formula & symmetry & case & experimental value & method & computed bandgap energy [eV] \\
\hline
IF$_{5}$ & Cmc2$_{1}$ & at 3 GPa & - & HSE06+D3 & 6.17 \\
indium titanium oxide (In$_{2}$Ti$_{2}$O$_{7}$) & C2/m & -2% biaxial strain in the (001) plane & - & HSE & 4.89 \\
silver cadmium tin selenide (Ag$_{2}$CdSnSe$_{4}$) & I$\bar{4}$ & - & - & HSE & 0.92 \\
BaMg$_{2}$P$_{2}$O$_{8}$ & P$\bar{3}$ & - & - & TASK & 7.92 \\
MgCd3Te4 & I-42m & -1.5% biaxial strain in the (110) plane & - & HSE & 1.92 \\
lithium uranium oxide (Li$_{6}$UO$_{6}$) & R$\bar{3}$m & +2% biaxial strain in the (0001) plane & - & HSE & 4.05 \\
Cs$_{2}$Ag$_{3}$I$_{2}$Br$_{3}$ & C2/m & - & - & DD-RSH-CAM & 4.79 \\
AsSbSeTe$_{2}$ & C2 & at 1 GPa & - & HSE & 0.00 \\
ordered AgInSe$_{1.25}$S$_{0.75}$ & P1 & -2% biaxial strain in the (001) plane & - & evGW0@PBEsol & 0.88 \\
Ti-W-Mo-Al compound TiW$_{2}$Mo$_{4}$Al & R3m & -1% uniaxial strain along [0001] & - & r²SCAN & 0.00 \\
ordered Hg$_{0.25}$Cd$_{0.75}$Se$_{0.5}$Te$_{0.5}$ & R3m & -3% biaxial strain in the (10-10) plane, other dimensions held & - & r²SCANh & 0.76 \\
nickel germanide (Ni$_{2}$Ge$_{3}$) & C2/c & - & - & GGA-PBEsol & 0.00 \\
BaLaFeAsO6 & Cm & - & - & HSE & 2.12 \\
strontium chromium oxide (SrCrO$_{2}$) & P4/mmm & - & - & SCAN & 0.79 \\
BaSrNiSbO$_{6}$ & F$\bar{4}$3m & - & - & SCAN & 0.00 \\
SrCu2O2 & I41/amd & +2% biaxial strain in the (100) plane, other dimensions held & unstrained SrCu2O2 (tetragonal, I41/amd): band gap = 3.3 eV (direct) & HSE & 3.23 \\
calcium rhenium fluoride (CaReF$_{6}$) & R$\bar{3}$m & - & - & DD-RSH-CAM & 7.60 \\
Pb2Zr3O8 & C2/m & +1.5% biaxial strain in the (010) plane & - & MN12-SX & 4.36 \\
ordered Hf$_{0.5}$Ti$_{0.5}$GeO$_{4}$ & I$\bar{4}$ & -1.6% biaxial strain in the (001) plane & - & HSE & 4.44 \\
ScInCS & P2/m & +1.5% uniaxial strain along [001], other dimensions held & - & HSE & 0.00 \\
RbIBr & Cm & on the lattice of CsIBr & - & HSE & 2.09 \\
C10H6F2AuI4N2 & P-1 & - & - & rev-vdW-DF2 & 0.00 \\
V-Cu compound V$_{2}$Cu & Fmmm & - & - & GGA-PBEsol & 0.00 \\
C$_{18}$H$_{16}$N$_{2}$O$_{4}$ & P$\bar{1}$ & at 1.5 GPa & - & HSE06+D3(BJ) & 3.34 \\